transition-state theory on rev-vdW-DF2//r2SCAN+rVV10 gives trichloro(cyclopentadienyl)hafnium adsorbed on a full inhibitor layer of (dimethylamino)trimethylsilane (bound by SiMe3(NMe2) + H* → SiC3H9* + C2H7N; 2.8 per nm²), less one molecule per cell, on a-SiO2 (4.1 OH/nm²) (surface cell area 1.45 nm², p = 10 Pa) (remark: not checked against measurements; one patch of a glass that a learned potential made; the slab has a lower form; with estimated vibrations) a log10 of the equilibrium fractional coverage by the intact molecule, ignoring reactions (250 °C) of -8.2.